DFT results

Formula  System  Functional  Remark  (0/-1) charge transition level above the VBM of amorphous Si3N4 [eV]  (-1/-2) charge transition level above the VBM of amorphous Si3N4 [eV]
a Si dangling bond (backed by three N) with B in place of the Si near the interface of SiO2 on Si3N4  6.8 Å into the amorphous Si3N4 from interface 1  r²SCAN  one site in one model; a metastable level in HSE06; the same calculation in HSE06 missed its lab check  2.71  1.96